Au4CoY5 (P4/mmm, #123) / PET-OMat-S (machine-learned potential) / shear modulus (Hill average) 27.64 GPa / Young's modulus (Hill average) 74.66 GPa / elastic constant C11 110.0 GPa / elastic constant C12 64.51 GPa / elastic constant C13 70.97 GPa / elastic constant C33 117.4 GPa
Co2Ni8Pt (C2/m, #12) / EAM (force field) / shear modulus (Hill average) 76.30 GPa / Young's modulus (Hill average) 201.8 GPa / Poisson's ratio (Hill average) 0.323 / longitudinal speed of sound in a polycrystal 5.231 km/s / transverse speed of sound in a polycrystal 2.678 km/s / elastic Debye temperature 400.4 K
Nb2O8TiW (Cm, #8) / PET-OMat-S (machine-learned potential) / shear modulus (Hill average) 50.83 GPa / Young's modulus (Hill average) 137.0 GPa / Poisson's ratio (Hill average) 0.348 / longitudinal speed of sound in a polycrystal 6.283 km/s / transverse speed of sound in a polycrystal 3.034 km/s / elastic Debye temperature 424.6 K
vacancy-ordered double perovskite cesium hexachlorotellurate(IV) / DFT-r2SCAN / shear modulus (Hill average) 6.86 GPa / Young's modulus (Hill average) 17.36 GPa / elastic constant C11 19.41 GPa / elastic constant C12 8.78 GPa / elastic constant C44 8.14 GPa
Hf2PtS6 (P-3m1, #164) / PET-OMat-S+D3(BJ) (machine-learned potential) / shear modulus (Hill average) 32.12 GPa / Young's modulus (Hill average) 78.21 GPa / elastic constant C11 158.0 GPa / elastic constant C12 37.71 GPa / elastic constant C13 14.88 GPa / elastic constant C33 45.39 GPa
HLaO (R-3m, #166) / DFT-r2SCAN / shear modulus (Hill average) 48.99 GPa / Young's modulus (Hill average) 124.4 GPa / elastic constant C11 173.6 GPa / elastic constant C12 70.49 GPa / elastic constant C13 48.97 GPa
Pb6SnSSe6 (R3m) / MACE-MPA-0 (machine-learned potential) / shear modulus (Hill average) 21.66 GPa / Young's modulus (Hill average) 55.92 GPa / elastic constant C11 72.10 GPa / elastic constant C12 26.18 GPa / elastic constant C13 35.57 GPa / elastic constant C33 62.19 GPa
CoGe2Ni3 (P4mm, #99) / PET-OMat-S (machine-learned potential) / shear modulus (Hill average) 42.66 GPa / Young's modulus (Hill average) 118.0 GPa / elastic constant C11 197.1 GPa / elastic constant C12 161.4 GPa / elastic constant C13 126.3 GPa / elastic constant C33 303.3 GPa
Hf2KO6Pb (C2/c, #15) / MACE-MPA-0 (machine-learned potential) / shear modulus (Hill average) 23.53 GPa / Young's modulus (Hill average) 59.92 GPa / Poisson's ratio (Hill average) 0.273 / longitudinal speed of sound in a polycrystal 3.426 km/s / transverse speed of sound in a polycrystal 1.914 km/s / elastic Debye temperature 241.7 K
CuFeGa2Ir2Ti2 (I222, #23) / PET-OMat-S (machine-learned potential) / shear modulus (Hill average) 61.75 GPa / Young's modulus (Hill average) 166.6 GPa / highest zone-centre vibration of the computed cell 309.7 cm⁻¹ / energy relative to the P-4m2 order with 100% unlike pairs 6.188 meV/atom / Poisson's ratio (Hill average) 0.349 / longitudinal speed of sound in a polycrystal 4.915 km/s
Cd2GeSe4 (P1, #1) / MACE-MPA-0 (machine-learned potential) / shear modulus (Hill average) 10.39 GPa / Young's modulus (Hill average) 26.88 GPa / highest zone-centre vibration of the computed cell 257.9 cm⁻¹ / energy relative to the I-42m order 64.74 meV/atom / Poisson's ratio (Hill average) 0.293 / longitudinal speed of sound in a polycrystal 2.675 km/s
AlGa2PSb2 (Imm2, #44) / PET-MAD-S 1.6 (machine-learned potential) / shear modulus (Hill average) 35.56 GPa / Young's modulus (Hill average) 88.77 GPa / Poisson's ratio (Hill average) 0.248 / Vickers hardness (empirical estimate) 5.370 GPa / longitudinal speed of sound in a polycrystal 4.736 km/s / transverse speed of sound in a polycrystal 2.741 km/s
B6Mn2Sc (Immm, #71) / SevenNet-l3i5 (machine-learned potential) / shear modulus (Hill average) 90.81 GPa / Young's modulus (Hill average) 231.4 GPa / Poisson's ratio (Hill average) 0.274 / longitudinal speed of sound in a polycrystal 7.870 km/s / transverse speed of sound in a polycrystal 4.390 km/s / elastic Debye temperature 710.2 K
Pd3Au3In2 (Pmmm) / MACE-MPA-0 (machine-learned potential) / shear modulus (Hill average) 36.10 GPa / Young's modulus (Hill average) 98.88 GPa / Poisson's ratio (Hill average) 0.370 / longitudinal speed of sound in a polycrystal 3.598 km/s / transverse speed of sound in a polycrystal 1.636 km/s / elastic Debye temperature 211.3 K
CsCl-type AlIr / PET-OMat-S (machine-learned potential) / shear modulus (Hill average) 102.5 GPa / Young's modulus (Hill average) 267.6 GPa / elastic constant C11 327.6 GPa / elastic constant C12 179.2 GPa / elastic constant C44 127.3 GPa / Poisson's ratio (Hill average) 0.305
BGeMn (P21/m, #11) / PET-OMat-S (machine-learned potential) / shear modulus (Hill average) 101.3 GPa / Young's modulus (Hill average) 251.7 GPa / Poisson's ratio (Hill average) 0.242 / longitudinal speed of sound in a polycrystal 6.526 km/s / transverse speed of sound in a polycrystal 3.808 km/s / elastic Debye temperature 566.0 K
LaC2 (lanthanum carbide) (C2/m, #12) / PET-OMat-S (machine-learned potential) / shear modulus (Hill average) 35.58 GPa / Young's modulus (Hill average) 91.67 GPa / Poisson's ratio (Hill average) 0.288 / longitudinal speed of sound in a polycrystal 4.546 km/s / transverse speed of sound in a polycrystal 2.479 km/s / elastic Debye temperature 329.6 K
Co3Mg2Ti2 (R3m, #160) / SevenNet-l3i5 (machine-learned potential) / shear modulus (Hill average) 21.54 GPa / Young's modulus (Hill average) 60.27 GPa / elastic constant C11 142.7 GPa / elastic constant C12 75.09 GPa / elastic constant C13 72.40 GPa / elastic constant C33 170.5 GPa
L10 NiPd (P4/mmm, #123) / PET-OMat-S (machine-learned potential) / shear modulus (Hill average) 65.74 GPa / Young's modulus (Hill average) 175.3 GPa / elastic constant C11 267.1 GPa / elastic constant C12 106.7 GPa / elastic constant C13 154.4 GPa / elastic constant C33 211.2 GPa
Au3Mg5 (Cmmm, #65) / PET-MAD-S 1.6 (machine-learned potential) / shear modulus (Hill average) 26.85 GPa / Young's modulus (Hill average) 70.92 GPa / Poisson's ratio (Hill average) 0.321 / longitudinal speed of sound in a polycrystal 3.556 km/s / transverse speed of sound in a polycrystal 1.826 km/s / elastic Debye temperature 230.8 K
O6Os2Sr (P63/mcm, #193) / DFT-r2SCAN / shear modulus (Hill average) 32.15 GPa / Young's modulus (Hill average) 87.45 GPa / elastic constant C11 201.6 GPa / elastic constant C12 142.5 GPa / elastic constant C13 63.05 GPa / elastic constant C33 103.6 GPa
BaCrO6P (P312, #149), same cell size and shape as BaMoPO6 / DFT-PBEsol / shear modulus (Hill average) 45.78 GPa / Young's modulus (Hill average) 116.6 GPa / elastic constant C11 212.8 GPa / elastic constant C12 89.00 GPa / elastic constant C13 30.75 GPa / elastic constant C33 111.0 GPa
Fe3Mn (P2/m) / PET-OMat-S (machine-learned potential) / shear modulus (Hill average) 81.01 GPa / Young's modulus (Hill average) 210.0 GPa / Poisson's ratio (Hill average) 0.296 / longitudinal speed of sound in a polycrystal 5.819 km/s / transverse speed of sound in a polycrystal 3.132 km/s / elastic Debye temperature 465.5 K
rock-salt rubidium chloride / DFT-PBEsol / shear modulus (Hill average) 8.45 GPa / Young's modulus (Hill average) 21.69 GPa / elastic constant C11 39.43 GPa / elastic constant C12 5.40 GPa / elastic constant C44 5.07 GPa [expt.: shear modulus 7.64 GPa (rock salt, 300 K, Hill average of single-crystal elastic constants, ultrasonic pulse), Young's modulus 21 GPa (cubic, polycrystal, 293 K), C11 36.1 GPa (single crystal, 300 K), C12 6.2 GPa (rock salt, single crystal), C44 4.75 GPa (B1, single crystal, 298 K, adiabatic)]